Calculated properties

Compound	System	Method	Remark	Shortest bond from adsorbate N to surface Ta [Å]	Largest change in C-N bond length on adsorption [Å]	Largest change in N-H bond length on adsorption [Å]
HNMe2 adsorbed on bare cubic TaN(100), distorted	coverage 0.65 per nm², intact	r2SCAN+rVV10	the thin slab distorts; the surface is metastable, as it has a lower form	2.34	0.023	0.010